crystal & system & method & remark & result \\
\hline
the reaction Mo(C2H5)Cl3* + H* → MoCl3* + C2H6* on Mo(110) & - & harmonic transition-state theory on r²SCAN+rVV10//rev-vdW-DF2 & the same calculation in rev-vdW-DF2 missed its lab check on barriers; a bond is so stretched that an adsorbate may be little more than its pieces; further bonds break past the saddle & log10 of the forward rate constant in s⁻¹ (200 °C, per site at unit coverages) 2.4; log10 of the forward rate constant in s⁻¹ (300 °C, per site at unit coverages) 4.8; log10 of the forward rate constant in s⁻¹ (400 °C, per site at unit coverages) 6.3 \\
the reaction Ru(acac)* + H* → Ru* + Hacac* on Ru(10-11) & Hacac: acetylacetone (enol), acac: acetylacetonate & harmonic transition-state theory on rev-vdW-DF2 & this method missed its lab check on barriers; close to its periodic image, so may depend on the cell's size; the saddle is only one stage's, and another may be higher; DFT didn't follow the whole path & log10 of the forward rate constant in s⁻¹ (200 °C, per site at unit coverages) -3.3; log10 of the forward rate constant in s⁻¹ (300 °C, per site at unit coverages) -0.4; log10 of the forward rate constant in s⁻¹ (400 °C, per site at unit coverages) 1.6; log10 of the backward rate constant in s⁻¹ (300 °C, per site at unit coverages) 6.2 \\
reaction Rh(EtCp)(chd)* → Rh(EtCp)* + chd* on Rh(211) & chd: 1,3-cyclohexadiene & harmonic transition-state theory on optB88-vdW//rev-vdW-DF2 & the same calculation in rev-vdW-DF2 missed its lab check on barriers; DFT didn't follow the whole path & log10 of the forward rate constant in s⁻¹ (200 °C) 13.0; log10 of the forward rate constant in s⁻¹ (300 °C) 13.1; log10 of the forward rate constant in s⁻¹ (400 °C) 13.1; log10 of the backward rate constant in s⁻¹ (300 °C, per site at unit coverages) -2.4; log10 of the reaction probability per collision from the gas (300 °C) 0.0 \\
SiBrCl2* → SiCl2* + Br* on the Si-terminated tetragonal WSi2(112) surface & - & harmonic transition-state theory on optB88-vdW//rev-vdW-DF2 & the same calculation in rev-vdW-DF2 missed its lab check on barriers; the saddle is mainly another motion than the bond's breaking & log10 of the forward rate constant in s⁻¹ (200 °C) 9.1; log10 of the forward rate constant in s⁻¹ (300 °C) 9.6; log10 of the forward rate constant in s⁻¹ (400 °C) 10.0; log10 of the backward rate constant in s⁻¹ (300 °C, per site at unit coverages) 6.3 \\
the reaction SiH3OC(CF3)(CHC(CF3)(O))* → SiH2OC(CF3)(CHC(CF3)(O))* + H* on Cu(111) & - & harmonic transition-state theory on r²SCAN+rVV10//rev-vdW-DF2 & the same calculation in rev-vdW-DF2 missed its lab check on barriers; it probably has a faster way to split & log10 of the forward rate constant in s⁻¹ (200 °C) 13.0; log10 of the forward rate constant in s⁻¹ (300 °C) 13.1; log10 of the forward rate constant in s⁻¹ (400 °C) 13.0; log10 of the backward rate constant in s⁻¹ (300 °C, per site at unit coverages) 9.8; log10 of the reaction probability per collision from the gas (300 °C) 0.0 \\
dissociation of adsorbed SiH(CH3)2 into adsorbed Si(CH3)2 and H on Ir(111) & - & harmonic transition-state theory on optB88-vdW//rev-vdW-DF2 & the same calculation in rev-vdW-DF2 missed its lab check on barriers; no saddle was found on the path & log10 of the forward rate constant in s⁻¹ (200 °C) 13.0; log10 of the forward rate constant in s⁻¹ (300 °C) 13.1; log10 of the forward rate constant in s⁻¹ (400 °C) 13.1; log10 of the backward rate constant in s⁻¹ (300 °C, per site at unit coverages) 4.0 \\
reaction Ir(EtCp)(cod)* → Ir(cyclo[CCH2CH2CHCHCH2CH2CH])(EtCp)* + H* on Si-terminated IrSi(011) (axes b < a < c) & cod: 1,5-cyclooctadiene & harmonic transition-state theory on rev-vdW-DF2 & this method missed its lab check on barriers; the barrier may be too low, as DFT didn't follow the whole path; the barrier may be far too high, as the path may not begin at the reactant's lowest pose & log10 of the forward rate constant in s⁻¹ (200 °C) 10.3; log10 of the forward rate constant in s⁻¹ (300 °C) 10.8; log10 of the forward rate constant in s⁻¹ (400 °C) 11.1; log10 of the backward rate constant in s⁻¹ (300 °C, per site at unit coverages) 3.6; log10 of the reaction probability per collision from the gas (300 °C) 0.0 \\